one Se atom on free-standing monolayer 1H-WS2 with one S vacancy in the upper face was studied in HSE06-D3(BJ) on r2SCAN+rVV10 geometries (remark: barely checked against measurements), where its energy relative to an adatom on the pristine sheet (at its deepest site) equals -4.42 eV.